Simulation summary

| Crystal | Symmetry | Case | Method | Remark | Result |
|---|---|---|---|---|---|
| Hf2Zr2Se5S3 | - | sheet | BLYP | - | conduction band minimum below the vacuum level 4.88 eV |
| trigonal Mg3SSe2 | P-3m1, No. 164 | Al_Mg defect (next to 6 Se), x_Al = 8.33% | DFT-r2SCAN | - | unit-cell parameter a 3.800 Å; c-axis lattice parameter 9.308 Å; mean dopant-site bond length (CN = 6) 2.667 Å; per-atom volume change ΔV/V_0 -0.025 % |
| hexagonal W2MoN3 | P-6m2, No. 187 | - | DFT-r2SCAN | - | unit-cell parameter a 2.860 Å; c-axis lattice parameter 8.669 Å |
| tetragonal RuNi (110) surface | P4/mmm, No. 123 | 16.5 Å thin film | DFT-PBE | - | vacuum work function 4.87 eV |
| orthorhombic CrOCl | Pmmn, No. 59 | sheet, layer count 3 | rVV10 | - | conduction band minimum below the vacuum level 5.10 eV |
| Bi4SSeTe4 | C2/m | - | PET-OMAD-S+D3(BJ) (machine-learned potential) | - | arithmetic mean of the Voigt and Reuss shear moduli 23.02 GPa; Young's modulus (Voigt–Reuss–Hill average) 58.87 GPa; ν_H 0.279 |
| MoN | P63/mmc | - | DFT (LDA) | - | unit-cell parameter a 2.822 Å; c-axis lattice parameter 11.24 Å |
| tetragonal RhCuAl4 | I422, No. 97 | - | DFT-PBE | doubtful | ΔH_f -0.42 eV per atom |
| CoAgSb2 | P-3m1 | (10-10) surface, 13.9 Å film | DFT (LDA) | - | mean NN distance 2.551 Å; film thickness (nucleus to nucleus) 12.54 Å; minimum interatomic distance 2.455 Å |
| PdTe2 | P-3m1 | neutral Te vacancy, 27-atom cell | DFT-PBEsol | - | density of states N(E) averaged over approximately E_F ± 0.4 eV 0.496 states/eV per atom |
| monoclinic RhSi (010) surface | P2_1/c, No. 14 | 6.9 Å thin film | DFT-PBE | - | vacuum work function 4.62 eV |
| monoclinic PbSi2CGe2 | Cm, No. 8 | - | PET-OMat-S (machine-learned potential) | - | Debye temperature from elastic wave velocities 288.7 K |